First-principles data

According to LAK on r2SCAN geometries, an O atom (bonded to 2 Ga and 1 Zn; to 3 Ga and 1 Zn without the defect; 1.68 Å from the defect) at an O vacancy holding two H (charge +2; as one H on metal and a hydroxyl; the missing O was bonded to 2 In, 1 Ga and 1 Zn; nearest metals Zn at 2.0 Å, Ga at 2.1 Å, In at 2.5 Å, In at 2.9 Å and Ga at 3.2 Å) in a-In–Ga–Zn–O with cation ratio In:Ga:Zn = 1:2:1 (remark: such values missed their lab check; a learned potential made the glass) has a ¹⁷O NMR quadrupolar coupling parameter C_Q of 5.49 MHz.
According to r2SCAN ΔSCF on r2SCAN+rVV10 geometries, a C atom (bonded to 3 H and C; one of 3 alike) of intact adsorbed GaEt3 on (0001) face of ruthenium with 25% of its hcp hollows filled by oxygen in a 2×2 superstructure (adsorption density 0.99 nm⁻²) (remark: not checked against measurements; at best metastable, as a reacted form is lower) has a C 1s core-level shift vs. C bonded to 3 H and C in gaseous TEGa (adsorbate-free surface work function added) of -1.16 eV, an initial-state part of the C 1s shift (relative to C bonded to 3 H and C in gaseous GaEt3, after adding the adsorbate-free surface's work function) of 1.43 eV and a final-state (screening) part of the C 1s shift (relative to C bonded to 3 H and C in gaseous GaEt3, after adding the adsorbate-free surface's work function) of -2.59 eV.
According to r2SCAN+rVV10, amorphous HfO2 bearing 6.7 OH per nm², with adsorbed RuO4 (undissociated, 0.84 molecules/nm²) (remark: the gap nearly closes, so it's sensitive to the cell and method; one small patch, and a learned potential made the glass) has a net Bader charge of the adsorbate of -0.24 e and an E_vac(after adsorption) − E_vac(before adsorption) of 0.07 eV.
At the r2SCAN+rVV10 level, polar orthorhombic (Pca21) ZrO2 with Al on 6.25% of the cation sites and compensating vacancies on 1.56% of the O sites ((001) film, equibiaxial strain -2%, one SQS realization, cell contents Zr30Al2O63) shows a Born effective charge Z* of Al (average) of 3.39 e, a Born effective charge Z* of Zr (average) of 5.33 e and a Born effective charge Z* of O (average) of -2.65 e.
At the r²SCAN level, Mo adatom on Mo(321) (bcc) (ideal bulk termination) (remark: not checked against measurements) shows a Vineyard pre-exponential factor of the jump rate along [-111] of 8.2 THz and a modulus of the imaginary normal-mode frequency at the saddle-point configuration, jump along [-111] of 2.7 THz.
At the PBEsol on rescaled r2SCAN geometries level, an unsupported (111) film with a thickness of 1.78 nm, made of Ir (iridium) in Fm-3m, cubic (8 layers of atoms, upper face decorated with ordered hydrogen adatoms (7.8 nm⁻²), J ∥ [10-1], T = 300 K) (remark: not checked against measurements) shows a ballistic conductance per unit width for a Fermi level shift of -0.2 eV of 34.1 G₀/nm, a ballistic conductance per unit width for a Fermi level shift of -0.1 eV of 33.3 G₀/nm, a ballistic conductance per unit width for a Fermi level shift of +0.1 eV of 31.7 G₀/nm and a ballistic conductance per unit width for a Fermi level shift of +0.2 eV of 33.7 G₀/nm.
At the ωB97M-V//ωB97X-D3(BJ) level, the ionizing electron–Ni(CO)3(PF3) collision producing Ni(CO)3 + PF3⁺ + 2e in the gas phase (remark: not checked against measurements) shows a 0 K thermochemical threshold energy of 12.47 eV.
At the rev-vdW-DF2 level, a single Co adatom on bare TiN(111), ending in Ti (remark: the same calculation in r2SCAN+rVV10 missed its lab check on metal adatoms; the program warned about an electronic state; functionals disagree on its spin) shows an adsorption energy referenced to the isolated gas-phase atom (negative if bound) of -4.767 eV.
At the ωB97X-D3(BJ) level, gaseous SiF3(NHMe) (name: trifluoro(methylamino)silane) shows a distance from central Si to ligand F of 1.583 Å, a distance between the silicon and nitrogen atoms of 1.672 Å, a minimum F-Si-F angle of 104 °, a maximum bond angle θ(F-Si-F) of 110 °, a θ_min(F–Si–N) of 109 ° and a max. bond angle F-Si-N of 115 °.
According to RPBE, AlPdLi2 in F-43m, cubic (remark: not checked against measurements) has a Sharvin conductance per unit area through the (001) plane of 0.907 ×10¹⁵ S/m², a Sharvin conductance per unit area through the (110) plane of 0.858 ×10¹⁵ S/m², a Sharvin conductance per unit area through the (111) plane of 0.879 ×10¹⁵ S/m² and a direction-averaged specific Sharvin conductance of 0.880 ×10¹⁵ S/m².
At the DFT-LDA level, ZrO2 with the monoclinic P21/c structure and dual cation substitution by Sc (3.12%) and Ta (3.12%) (relaxed lattice parameters and positions (zero stress), one Zr30ScTaO64 SQS, no configurational averaging) (remark: not checked against measurements) shows an energy above the polar orthorhombic phase (Pca2_1) of -40.6 meV per formula unit.
At the transition-state theory on ωB97M-V//PBE0-D3(BJ) level, the gas-phase reaction MoHCl3(thf)2 → MoCl2(thf)2 + HCl (thf: tetrahydrofuran) (remark: not checked against measurements; the products need a change of spin) shows a log10 k∞ (s⁻¹) at 200 °C of -5.3, a log10 k∞ (s⁻¹) at 300 °C of -1.9 and a log10 k∞ (s⁻¹) at 400 °C of 0.4.
At the RPBE//rev-vdW-DF2 level, the reaction Ni(CH2CCH2)(Cp)* → Ni(Cp)* + CH2CCH2* on Si-terminated NiSi2(111) (remark: the barrier may be far too high, as the path may not begin at the reactant's lowest pose) shows an activation energy from the adsorbed reactant of 0.66 eV.
At the PBEsol + non-self-consistent spin-orbit coupling level, Pt (platinum) in Fm-3m, cubic (remark: not checked against measurements) shows a bulk Sharvin conductance per unit area in the [001] direction at 300 K of 1.76 ×10¹⁵ S/m².
According to r2SCAN+rVV10, tricarbonyl(trimethylenemethane)ruthenium adsorbed on a full inhibitor layer of 3-hexyne (bound by hexyne + H* → C6H11*; 2.8 per nm²) on Cu2O(100) with 5.6 bridging OH per nm² (a model of copper's native oxide) (1.43 nm² cell) (remark: not checked against measurements) has an energy of molecular adsorption, with negative values meaning bound of -0.53 eV.
According to r2SCAN+rVV10, amorphous Al2O3 bearing 7.2 OH per nm², with adsorbed WCl5 (undissociated, 0.90 molecules/nm²) (remark: one small patch, and a learned potential made the glass; the surface is metastable, as it has a lower form) has a net Bader charge of the adsorbate of -0.17 e, an E_vac(after adsorption) − E_vac(before adsorption) of 0.79 eV and an absolute Hirshfeld spin moment of the adsorbate of 0.99 μ_B.